Computed values

- rhombohedral MgCN2 (magnesium cyanamide) [R-3m]: HSE calculated direct gap E_g^dir 5.94 eV
- orthorhombic TlGeS2 [Pnma]: HSE calculated direct gap E_g^dir 2.22 eV
- cubic CaPo (calcium polonide) [Fm-3m]: HSE calculated direct gap E_g^dir 2.41 eV
- monoclinic AgP2 (silver diphosphide) [P21/c]: HSE calculated direct gap E_g^dir 1.36 eV, bandgap calculated with spin–orbit coupling (SOC) 1.23 eV
- monoclinic Cu2ZnSiTeS3 [Cm]: HSE calculated direct gap E_g^dir 1.94 eV, bandgap calculated with spin–orbit coupling (SOC) 1.87 eV
- orthorhombic BaBeF4 (barium tetrafluoroberyllate) [Pnma]: HSE calculated direct gap E_g^dir 10.18 eV
- orthorhombic Ge3Se4 [I222]: r2SCAN+rVV10 calculated direct gap E_g^dir 0.72 eV
- tetragonal MgMn5O8 [I-4m2]: r2SCAN+U calculated direct gap E_g^dir 1.47 eV